Simulation summary

crystal  symmetry  theory  E_form [eV per atom]
Ga2In2As3Sb  Amm2  r2SCAN meta-GGA  -0.33